| Compound | System | Functional | Remark | Quadrupole coupling C_Q of ¹⁷O [MHz] |
|---|---|---|---|---|
| amorphous Ga-Zn oxide (Ga:Zn = 1:1) | O atom (bonded to 2 Ga and 1 Zn; 3.39 Å from the defect) at interstitial H (charge -1; as a hydroxyl; nearest metals Zn at 2.5 Å, Zn at 2.6 Å, Zn at 3.0 Å, Ga at 3.0 Å and Zn at 3.2 Å) | HSE06 on r2SCAN geometries | such values missed their lab check; a learned potential made the glass; metals trap two of the electrons | 5.09 |